Simulation summary

harmonic transition-state theory on r2SCAN+rVV10//rev-vdW-DF2 run on elementary step Si2H6* → SiH3SiH2* + H* on the Si-terminated (111) surface of NiSi2 at a preadsorbed Si coverage of 15.6 nm⁻², supercell area of 1.15 nm² (remark: the same calculation in rev-vdW-DF2 missed its lab check on clean surfaces' barriers) finished: log10 of the forward rate constant in s⁻¹ (200 °C) = 5.1, log10 of the forward rate constant in s⁻¹ (300 °C) = 6.3, log10 of the forward rate constant in s⁻¹ (400 °C) = 7.2, log10 of the reaction probability per collision from the gas (300 °C) = -6.1
DFT-r2SCAN run on amorphous Ga2O3, Ga atom (bonded to 4 O at 1.82 to 1.90 Å), no defects, quench #7 (remark: such values missed their lab check; a learned potential made the glass) finished: quadrupole coupling C_Q of ⁷¹Ga = 20.1 MHz, field-gradient asymmetry η = 0.72
r2SCAN on r2SCAN+rVV10 geometries run on 2H-WS2:Te (P63/mmc, 6.25% S-site substitution, [Te] = 2.3×10²¹ cm⁻³), bulk layered structure, periodically repeated neutral impurities, r2SCAN+rVV10 lattice of the pure host, spin-orbit coupling not included (remark: not checked against measurements; other states lie between the host-like edges) finished: computed gap between the doped cell's filled and empty bands (at the sampled k-points) = 0.977 eV
r2SCAN+rVV10 run on wurtzite AlN(0001) capacitor with shorted RuAl(110) electrodes, 8 cation planes thick, CsCl-type RuAl strained to fit the film, abrupt single-domain model, polarized from bottom to top, with one N moved from the film's outermost layer into the electrode at the bottom interface, one per 83 Å², neutral cell (remark: not checked against measurements; the electrode is strained by up to 6.2%) finished: energy to move that N into the electrode = 2.40 eV, number of electrons that the defect gives the bottom electrode's own atoms (Bader) = 0.14, number of electrons that the defect gives the top electrode's own atoms (Bader) = -0.17, Bader charge of the moved N = -1.57 e, depth of the moved N past the electrode's first metal plane = 1.90 Å